[HISS] chlorine-on-oxygen substitutional defect in InGaZnO4 (amorphous, low density, 4.75 g/cm³), at an O site originally bonded to Zn at 1.95 Å, Zn at 2.00 Å, Zn at 2.05 Å, In at 2.06 Å (remark: a learned potential made the glass; not checked against measurements; one site in one model; includes a lasting rearrangement of the glass): reaction energy of filling the O vacancy (negative if favourable) (from ½Cl2, charge 0 when empty and +1 when filled, Fermi level at the conduction band minimum) = -1.94 eV, reaction energy of filling the O vacancy (negative if favourable) (from ½Cl2, charge +2 when empty and +1 when filled, Fermi level at the conduction band minimum) = -2.93 eV
[r²SCAN on r²SCAN+rVV10 geometries] a-SiO2 (4.1 OH/nm²), surface O atom (bonded to Si, and to Si of the adsorbate; 0.4 Å below the adsorbate-free surface's top heavy atom) beside the adsorbed product of the step O-H* + SiMe3(NC4H8) → O-SiMe2(NC4H8)* + CH4, coverage 0.69 per nm² (remark: one small patch, and a learned potential made the glass; the surface is metastable, as it has a lower form; the product may have lower forms): Bader charge of O (ground state) = -1.63 e, Bader charge of O (with the core hole, counting its charge) = -0.91 e